Calculated properties

Calculations on a substitutional Ga impurity at the B site in PtB (R-3m) (1 out of 14) with r2SCAN meta-GGA yield a DOS within ~0.4 eV of E_F of 0.275 states/eV per atom.